DFT results

Formula, Space group, Method, Remark, Hole mass (harmonic mean over directions) [m_e]
Tl4InI5, Immm, r2SCAN, doubtful, 0.543